Computed values

crystal  symmetry  case  theory  remark  result
NbRhSi  Pnma  neutral silicon-on-rhodium antisite, pure-element reservoirs, 24-atom supercell  PBEsol  -  formation energy 1.7 eV
rock-salt CeSb  -  -  PET-OMat-S (machine-learned potential)  -  volume 34 Å³/atom
Sc3Te  Cmcm  -  HISS+SOC  -  volume 24 Å³/atom
Zr2RuGa8  P4/mmm  tin replacing gallium (site 2 of 3), substituted fraction x = 1/32  r²SCAN  -  substitution energy 0.8 eV
Sn3S2Se4  C2/m  2D form, 1-layer slab  HSE06@PBE  -  ionization potential 6.6 eV
Fe5Co3B8  Pmm2  manganese replacing iron (site 2 of 5), 10% Mn doping  r²SCAN  -  density of states within about 0.4 eV of the Fermi level 0.523 states/eV per atom; spin polarisation near the Fermi level -21.53 %; net spin moment of the cell 13.23 μB; largest spin moment on one atom 2.248 μB
MnPd8  I4/mmm  (110) surface, 11.6 Å film  PBEsol  -  surface energy 1.9 J/m2
Mg2ZnN2  I4/mmm  (110)-oriented surface, 13.3 Å thick layer  PET-OMat-S+D3(BJ) (machine-learned potential)  -  surface energy 1.0 J/m2
Fe2Pt4Ni3  C2/m  (100)-oriented surface, 7.8 Å thick layer  r²SCAN  -  magnetic moment 1.2 μB/atom
Ti3PtO  I4/mcm  neutral vacant titanium site (14-fold site), pure-element reservoirs, 40-atom supercell  HSE06  doubtful: it includes the strain energy of another functional's geometry  formation energy 0.8 eV
Li2OsCl6  R-3  -  r2SCAN+D3(BJ)  -  spin polarisation near the Fermi level -99.38 %; largest spin moment on one atom 1.313 μB
FrSrF3  Pm-3m  neutral vacant francium site, 35-atom simulation cell  r2SCAN+D4  -  net spin moment of the cell 1 μB; largest spin moment on one atom 0.057 μB
FeIr5  Cm  (010)-oriented surface, 4.1 Å thick layer  MACE-MPA-0 (machine-learned potential)  -  surface energy 2.7 J/m2
HfTi3N4  I4/mmm  -  OFR2  -  density of states within about 0.4 eV of the Fermi level 0.439 states/eV per atom
AgAuGa2Se4  I-4  tin replacing gallium (site 1 of 2), substituted fraction x = 1/10  r²SCAN  -  lattice constant a 5.964 Å; lattice constant c 11.31 Å; mean distance from the doped site to its 4 nearest neighbours 2.695 Å; change in volume per atom 1.895 %
Au2CuAgGe8P8  P2  -  PBEsol  doubtful: the cell and its end members may not have kept one structure  energy of mixing from AuAgGe4P4 and AuCuGe4P4 in the P2/c structure 1.263 meV/atom